First-principles data

Task: estimate the PBEsol ΔSCF on r2SCAN geometries result for Ti_Mo in 2H-MoS₂ (2H polytype, at the measured lattice, charge 0, atom: Mo with 6 S at 2.39 to 2.40 Å, 3.2 Å from the defect) (remark: such values missed their lab check, which had only other elements).
Answer: core-level Mo 3d binding-energy shift (relative to the perfect crystal) -0.31 eV